Calculated properties

Within MACE-MPA-0 (machine-learned potential), MoTaS2Se2 (P-6m2) (remark: doubtful: it includes the strain energy of another functional's geometry) is found to have a formation energy per atom of -0.86 eV per atom. monoclinic CoSnBiSb (Pm) was studied in r²SCAN (remark: doubtful: it includes the strain energy of another functional's geometry), where its formation energy per atom equals 0.33 eV per atom.